Computed values

* Si₃Ge (space group P-4m2) with substitutional P occupying 2.08% of the Ge sublattice (2.5×10²⁰ atoms/cm³), ordered alloy, periodic dopants in charge state q = 0, undoped lattice parameters from r2SCAN, w/o SOC: LAK on r²SCAN geometries (remark: the same calculation in HSE06 missed its lab check) calculated change in the band gap on doping (between the host-like band edges) -0.024 eV
* LaRhIn₂ (Cmcm), r2SCAN-optimized geometry with lattice parameters a < c < b: hybrid DFT (HSE06) product ρλ of resistivity and mean free path (constant mean free path, along a) 22.7 ×10⁻¹⁶ Ω m², product ρλ of resistivity and mean free path (constant mean free path, along b) 22.6 ×10⁻¹⁶ Ω m², product ρλ of resistivity and mean free path (constant mean free path, along c) 17.1 ×10⁻¹⁶ Ω m², product ρλ of resistivity and mean free path (constant mean free path, from the conductivity's mean over directions) 20.4 ×10⁻¹⁶ Ω m²
* ZrAl (Cmcm), Zrᵢ center: RPBE + transition-state theory with r²SCAN vibrations (remark: the same calculation in r2SCAN missed its lab check on diffusion in compounds; its lowest form is Zr on Al's site plus Al interstitial) log10 of the defect's own diffusion coefficient in cm²/s at 300 °C (along b) -12.9
* a-InGaZnO (In:Ga:Zn = 1:2:1), H atom (neighbours Zn at 1.78 Å (which has 4 O); nearest O at 2.42 and 2.43 Å) with the most spin in its sphere at interstitial H (charge 0; as H on metal; nearest metals Zn at 1.8 Å, Ga at 2.5 Å, Ga at 2.9 Å, Ga at 3.0 Å and Ga at 3.1 Å): DFT (r2SCAN) (remark: a learned potential made the glass; this form is never the stable one in HSE06) isotropic ¹H hyperfine coupling 1121 MHz, principal ¹H hyperfine value (smallest in size) 1119 MHz, principal ¹H hyperfine value (middle in size) 1120 MHz, principal ¹H hyperfine value (largest in size) 1126 MHz
* gallium zinc oxide (amorphous, 1 Ga per 2 Zn), O atom (bonded to 1 Ga and 2 Zn; to 1 Ga and 3 Zn without the defect; 3.98 Å from the defect) at interstitial H (charge +1; as a hydroxyl; nearest metals Zn at 2.5 Å, Zn at 2.7 Å, Zn at 2.8 Å, Ga at 2.8 Å and Ga at 3.1 Å): LAK on r²SCAN geometries (remark: such values missed their lab check; a learned potential made the glass; includes a lasting rearrangement of the glass) quadrupole coupling C_Q of ¹⁷O -3.29 MHz
* bare Pt(111), one impact of a neutral 6.8 eV Xe atom, incident at 30° from the normal, on a line that passes 0.85 Å from Pt at the top and 1.93 Å from Pt at the top, slab at 0 K, depths below the host's highest atom, negative above it: r²SCAN molecular dynamics (remark: one trajectory, not a mean) gain in potential energy (at 160.5 fs) 2.68 eV, gain in potential energy (at 196.5 fs) 2.42 eV, gain in potential energy (at 232.5 fs) 2.85 eV, gain in potential energy (at 268.5 fs) 2.68 eV, gain in potential energy (at 304.5 fs) 2.24 eV, gain in potential energy (at 346.5 fs) 1.59 eV
* polar orthorhombic HfO₂ (Pca2₁), Mo_{Hf} center: hybrid DFT (HSE06) (remark: less sure for a partly filled d or f shell; a charge may not be stable; the host's gap may be too narrow) transition level above valence band (-1/-2) 5.38 eV, transition level below conduction band (-1/-2) 0.70 eV, transition level above valence band (-2/-3) 5.44 eV, transition level below conduction band (-2/-3) 0.63 eV, transition level above valence band (-3/-4) 5.55 eV, transition level below conduction band (-3/-4) 0.52 eV
* reactant complex (RC) for the addition reaction MoO₂I₂ + NH₃ → Mo(NH₂O)(OH)I₂ in the gas phase, multiplicity = 1: PW6B95-D3(BJ)//ωB97X-D3(BJ) (remark: not checked against measurements) enthalpy at 298 K relative to the separated reactants -56.0 kJ/mol
* a-InGaZnO (In:Ga:Zn = 1:1:4), Zn atom (neighbours O at 1.96, 1.98, 1.99 and 2.01 Å; nearest metal Zn at 2.89 Å; 2.5 Å from the defect) at interstitial H (charge +1; as a hydroxyl; nearest metals Zn at 2.3 Å, Zn at 2.5 Å, Zn at 2.5 Å, In at 2.6 Å and Ga at 2.7 Å): DFT (r2SCAN) (remark: not checked against measurements; a learned potential made the glass; without the cell's charged background, about 0.2 eV higher per unit of positive charge; with the core hole its sign may differ) initial-state Zn 1s binding-energy shift (relative to its element's mean in the defect-free film) 0.35 eV, initial-state Zn 1s binding-energy shift (relative to the same atom without the defect) 0.15 eV
* amorphous InGaZnO4 (cooled at 3 K/ps), Ga atom (neighbours O at 1.81, 1.83, 1.86 and 1.89 Å; nearest metal Zn at 2.68 Å; 3.72 Å from the defect) at an O vacancy (charge +1; the missing O was bonded to 2 Ga and 1 Zn; nearest metals Ga at 1.8 Å, Zn at 2.0 Å, Ga at 2.6 Å, Ga at 3.0 Å and Zn at 3.5 Å): LAK on r²SCAN geometries (remark: not checked against measurements; a learned potential made the glass; the isotropic part lacks core polarization; this form is never the stable one in HSE06) isotropic ⁶⁹Ga hyperfine coupling 62.9 MHz, principal ⁶⁹Ga hyperfine value (smallest in size) 60.5 MHz, principal ⁶⁹Ga hyperfine value (middle in size) 61.1 MHz, principal ⁶⁹Ga hyperfine value (largest in size) 67.2 MHz
* clean Mo(110), reaction Ru(tmm)(CO)3 → Ru(tmm)(CO)3* (between the inhibitors; Ru(tmm)(CO)3 = tricarbonyl(trimethylenemethane)ruthenium) at a full inhibitor layer of (dimethylamino)trimethylsilane (bound by SiMe3(NMe2) → SiC5H14N* + ½ H2; 2.0 per nm²), 1.54 nm² surface unit cell: rev-vdW-DF2//r²SCAN+rVV10 (remark: not checked against measurements; the inhibitors move aside, over an unknown barrier; the top may be a constrained point on the way into the layer) transition-state energy (relative to the separated reactants) 0.52 eV
* cleavage of the Ti–O bond by HF in water for the Ti(OH)₂F-OTi(OH)₃ cluster model of TiO₂, 1 M etchant, 3 more waters treated explicitly, bond from the metal to the incoming group forms first: B3LYP-D4/C-PCM (remark: this method missed its lab check; the metal has fewer neighbors than in many solids, so may react far more easily than its film; the metal may hold too few waters; ωB97M-V's barriers on metals are below measured ones; forms with a further bridge, which can be much lower, were left out) Gibbs energy rise at 25 °C (between the two points that set ωB97M-V's barrier) 49.2 kJ/mol